Computed values

Q: What does HSE06 hybrid DFT give for KLaZrTiO6 [I-4] (remark: doubtful: it includes the strain energy of another functional's geometry)?
A: The ΔH_mix relative to KLaZr2O6 (I-42m) and KLaTi2O6 (I-42m) is 9.535 meV atom⁻¹.

Task: estimate the GGA-PBE result for a (110)-oriented B1 scandium nitride surface (11.2 Å thick layer) (remark: doubtful).
Answer: average DOS within approximately ±0.2 eV of the Fermi level 0.057 states/eV per atom